Crystal  Symmetry  Method  Static permittivity
ordered Sb$_{2}$Se$_{1.5}$S$_{1.5}$  Pmc2$_{1}$, orthorhombic  r2SCAN and r2SCAN+rVV10  80
AgKCO$_{3}$  Pcca, orthorhombic  r2SCAN  6
SrNH  Pnma, orthorhombic  r2SCAN  33
Ga$_{2}$BaGeSe$_{6}$  P1, triclinic  r2SCAN and r2SCAN+rVV10  14
ordered Sr$_{0.2}$Ca$_{0.8}$Se  C2/m, monoclinic  r2SCAN and r2SCAN+rVV10  11
NbAlSrO$_{5}$  C2/c, monoclinic  r2SCAN  67
BiGaSe3  Ama2  r2SCAN and r2SCAN+rVV10  17
Co$_{2}$BaSi$_{2}$O$_{7}$  C2/c, monoclinic  r2SCAN+U and HSE06  9
PtS$_{2}$  R$\bar{3}$m, rhombohedral  r2SCAN and r2SCAN+rVV10  12
TeO$_{3}$  Pnma, orthorhombic  r2SCAN  12
Ba$_{3}$Si$_{2}$P$_{4}$  C2/c, monoclinic  r2SCAN and r2SCAN+rVV10  19
Ga$_{2}$CuAsTe$_{2}$  I$\bar{4}$m2, tetragonal  r2SCAN and r2SCAN+rVV10  14
HgBaO$_{2}$  R$\bar{3}$m, rhombohedral  r2SCAN  8
LiPr$_{2}$C$_{2}$N$_{4}$F$_{3}$  C2/c, monoclinic  r2SCAN  12
In$_{2}$BaTe$_{2}$Se$_{2}$  Cccm, orthorhombic  r2SCAN and r2SCAN+rVV10  11
PbSrSiO$_{4}$  P2$_{1}$2$_{1}$2$_{1}$, orthorhombic  r2SCAN  17